{"formula": "NaBiSn2S4", "sg": "Fmm2", "case": "119Sn Mössbauer spectrum", "xc": "r2SCAN", "Sn isomer shift δ (vs. CaSnO₃ or SnO₂) [mm/s]": 3.76, "ΔE_Q(Sn) [mm/s]": -0.26, "EFG tensor eigenvalue V_zz for Sn [×10²¹ V/m²]": 2.87, "η of the EFG at Sn": 0.68}
{"formula": "LaMn₂CmO₆", "sg": "Pmc2₁", "xc": "r2SCAN+U", "magnitude of the spin contribution to the manganese magnetic moment in the presence of SOC [μB]": 3.35, "Cm spin moment magnitude (with SOC) [μB]": 6.22, "net μ_spin (SOC) [μB per formula unit]": 1.16}
{"formula": "Zn₃AuPtIrZr₃", "sg": "P-6", "xc": "r2SCAN", "mean atoms-in-molecules (AIM) basin volume for Zr [Å³]": 13.8, "mean atoms-in-molecules (AIM) basin volume for Ir [Å³]": 24.4, "mean atoms-in-molecules (AIM) basin volume for Pt [Å³]": 24.7, "mean atoms-in-molecules (AIM) basin volume for Au [Å³]": 23.2, "mean atoms-in-molecules (AIM) basin volume for Zn [Å³]": 14.6}
{"formula": "BiMg₃", "sg": "Pm-3m", "xc": "r2SCAN", "EFG tensor eigenvalue V_zz for Mg [×10²¹ V/m²]": -0.67, "η of the EFG at Mg": 0.00, "abs(C_Q) for Mg [MHz]": 3.22, "maximum magnesium nuclear quadrupole resonance (NQR) frequency [MHz]": 0.966, "EFG tensor eigenvalue V_zz for Bi [×10²¹ V/m²]": 0.00}